formula & theory & remark & band offset VBM(film) − VBM(substrate) [eV] & band offset CBM(film) − CBM(substrate) [eV] \\
\hline
Dy$_{2}$O$_{3}$ (110)/tetragonal HfO$_{2}$ (100) heterojunction & r²SCAN+rVV10 with HSE06 band edges & 4f levels left out & -0.10 & -0.91 \\
Fm-3m Rb2PtCl6(111) on P-1 Fe3Al2Si3(001) & r²SCAN+rVV10 with HSE06 band edges & - & -1.90 & 0.11 \\